Simulation summary

At the PBEsol on r2SCAN+rVV10 geometries level, an unsupported 8-cation-layer slab model of the (01-12) surface of α-Al2O3 (corundum, R-3c) (indexed with a 4.8 × 4.8 × 13.0 Å unit cell, 2×2 lateral cell, unpassivated faces, 2 Mg at Al sites plus 1 vacant O site per 97 Å² cell, dopants in the outermost cation layer) (remark: the same calculation in r2SCAN+rVV10 missed its lab check) shows a segregation energy relative to the film midplane, with E_seg < 0 meaning segregation is favourable of -1.205 eV per Mg. According to r2SCAN+rVV10, a free-standing (001) film of 6 cation layers cut from polar orthorhombic (Pca21) Hf0.5Zr0.5O2 (polar axis c, Hf and Zr in alternate planes, 1×2 cell, with 2 × (OH⁻ added on the positive face and H⁺ added on the negative face), doped with 1 Mg for Hf and 1 O vacancy per 53 Å² cell, dopants in the outermost cation layer at the polarization's positive face) (remark: this method missed its lab check; the doped film is only metastable with the dopants in the middle; includes a rearrangement of a face with the dopants in the middle) has a segregation energy relative to the film midplane, with E_seg < 0 meaning segregation is favourable of -0.718 eV per Mg.